First-principles data

Formula	Symmetry	Case	Functional	Remark	Substitutional energy [eV]
monoclinic Mg3YRhNi7	Cm, no. 8	Ca-on-Mg substitution (CaMg) (next to 1 Mg, 9 Ni, 3 Rh and 3 Y), 1 in 9	DFT (PBEsol)	-	0.09
wolframite-type ScNbO4	P2/c	Pb substituting for Sc, 1 in 4	DFT (LDA)	doubtful: it includes the strain energy of another functional's geometry	7.42
orthorhombic selenium dioxide	Pmc21, no. 26	P-on-Se substitution (PSe) (site 2 of 2), 1 in 8	rVV10	doubtful: the cell isn't fully relaxed	-1.87
triclinic Au13Cu2	P-1, no. 2	Zn-on-Au substitution (ZnAu) (site 6 of 7), 1 in 26	DFT (PBEsol)	-	-0.56
rhombohedral CdHg3Te4	R3m, no. 160	Li-on-Hg substitution (LiHg) (site 2 of 3), 1 in 12	DFT (r2SCAN)	-	-0.97
tetragonal TaWN	P4/nmm, no. 129	Zr-on-Ta substitution (ZrTa), 1 in 8	WC	doubtful: it includes the strain energy of another functional's geometry	-1.25
tetragonal V3B2	P4/mbm, no. 127	Pb-on-vanadium substitution (Pb_V) (6-fold site), 1 in 18	DFT (r2SCAN)	-	7.10
LaPtSn2	P21/m	K substituting for La (15-fold site), 1 in 8	vdW-DF-cx	doubtful: it includes the strain energy of another functional's geometry	2.00
rhombohedral CaNi4O8	R-3m, no. 166	Si-on-Ni substitution (SiNi) (site 2 of 2), 1 in 8	DFT (PBEsol)	-	-5.72
tetragonal Ba2Au7Bi	P-4m2, no. 115	Pb-on-Bi substitution (PbBi), 1 in 4	SevenNet-0 (machine-learned potential)	-	0.01
monoclinic TiBi4	C2/c, no. 15	Hf-on-Ti substitution (HfTi), 1 in 6	r2SCAN+SOC	doubtful: it includes the strain energy of another functional's geometry	0.11
orthorhombic Rb2AgBr3	Pnma, no. 62	Hg-on-Ag substitution (HgAg), 1 in 8	DFT (PBEsol)	doubtful	0.66